DFT results

AgSn3 (P4/mmm) / PET-OMat-S (machine-learned potential) / Voigt–Reuss–Hill shear modulus: 11.95 GPa / VRH Young's modulus: 33.38 GPa / single-crystal elastic constant C11: 81.81 GPa / single-crystal elastic constant C12: 27.87 GPa / single-crystal elastic constant C13: 48.53 GPa / single-crystal elastic constant C33: 74.71 GPa